First-principles data

Calculations on BaAgZn2 in Pmmn with r²SCAN yield a formation energy of -0.2 eV/atom.
With r2SCAN+U, we obtain for rhombohedral Co2PbSbO6 in R3, no. 146 a per-atom electron population of the occupied Sb(5s) states of 0.7, a band center ε_5s − E_VBM of occupied Sb states of -8.26 eV, a per-atom electron population of the occupied Sb(5p) states of 1.1, a band center ε_5p − E_VBM of occupied Sb states of -5.15 eV, a per-atom electron population of the occupied O(2p) states of 5.0 and a band center ε_2p − E_VBM of occupied O states of -3.23 eV.
Calculations on the 119Sn Mössbauer parameters of cubic Sn4Ni3U3 in I-43d, no. 220 with r²SCAN yield a δIS (Sn, rel. to CaSnO3 or SnO2) of 1.84 mm/s.
With r2SCAN+U+rVV10, we obtain for triclinic MnK2GeCl6 in P-1, no. 2 an E above hull of 43 meV per atom and a calculated density of 2.70 g/cm3.
Calculations on tetragonal diarsenic pentoxide in P41212, no. 92 with r²SCAN yield a mn* parallel to the (001) plane of 0.42 m0 and a conduction-band effective mass along c of 0.38 m0.
Calculations on monoclinic Ga2Pt8Nb in C2/m, no. 12 with r²SCAN yield a ρ × λ (worst axis) of 21.3 ×10⁻¹⁶ Ω m².
With r2SCAN+rVV10, we obtain for triclinic P2N7H12Br in P-1, no. 2 a second-order elastic constant C24 of 3.7 GPa, a second-order elastic constant C25 of 2.1 GPa, a second-order elastic constant C26 of 5.3 GPa, a second-order elastic constant C34 of 6.6 GPa, a second-order elastic constant C35 of 0.6 GPa and a second-order elastic constant C36 of -0.1 GPa.
Calculations on monoclinic AmK5O5 in C2/m, no. 12 with r2SCAN shifted to the HSE06 gap yield a refractive index along the b axis at 589 nm of 1.81, a principal refractive index at 589 nm (13° from a) of 1.83 and a refractive index at 589 nm at 33° to the c axis of 1.85.
Calculations on monoclinic In3Hg4Li4 in P2/m, no. 10 with r²SCAN yield an interband imaginary permittivity ε″ at 0.5 eV of 144, an interband imaginary permittivity ε″ at 0.75 eV of 82, an interband imaginary permittivity ε″ at 1 eV of 49, an interband imaginary permittivity ε″ at 1.25 eV of 35, an interband imaginary permittivity ε″ at 1.5 eV of 23 and an interband imaginary permittivity ε″ at 2 eV of 15.
With r2SCAN+rVV10, we obtain for rhombohedral Nb6EuCs2Br18 in R-3, no. 148 a magnitude of e²qQ/h at the Eu site of 18.7 MHz, a highest ν_NQR(Eu) of 5.60 MHz, a principal EFG component Vzz at the Nb site of -5.79 ×10²¹ V/m², a Nb quadrupolar asymmetry parameter ηQ of 0.03, a magnitude of e²qQ/h at the Nb site of 44.8 MHz and a highest ν_NQR(Nb) of 7.47 MHz.
Calculations on MgNiCu14 in Amm2 with r²SCAN yield a ρ × λ (worst axis) of 13.6 ×10⁻¹⁶ Ω m².
Calculations on monoclinic Ti4PTe5 in C2/m, no. 12 with r²SCAN yield an absorption cross section per particle volume (C_abs/V) for a small sphere immersed in water, 400 to 700 nm of 15 μm²/μm³ and an absorption cross section per particle volume (C_abs/V) for a small sphere immersed in water, 700 to 1350 nm of 5.8 μm²/μm³.
Calculations on orthorhombic Al2BiSbO8 in Cmmm, no. 65 with r²SCAN yield a second-order elastic constant C11 of 541 GPa, a second-order elastic constant C12 of 16.8 GPa, a second-order elastic constant C13 of 88.8 GPa, a second-order elastic constant C22 of 363 GPa, a second-order elastic constant C23 of 183 GPa and a second-order elastic constant C33 of 439 GPa.
With r2SCAN+rVV10, we obtain for orthorhombic Er2BaTe4 in Pnma, no. 62 a me* of 0.41 m0.
With r2SCAN shifted to the HSE06 gap, we obtain for tetragonal indium antimonate in I41md, no. 109 a theoretical absorption onset energy minus bandgap of 0.54 eV, an optical absorption edge at 10 μm⁻¹ (direct transitions only) of 4.32 eV, a coefficient of direct absorption for 589 nm light of 0.00 per μm and an ideal PCE at 0.5 μm absorber thickness (direct transitions only) of 6.2 %.
With r²SCAN, we obtain for NaLaCd2O4 in I4/mmm a magnitude of e²qQ/h at the La site of 19.4 MHz, a highest ν_NQR(La) of 4.15 MHz, a principal EFG component Vzz at the Cd site of 0.48 ×10²¹ V/m² and a Cd quadrupolar asymmetry parameter ηQ of 0.00.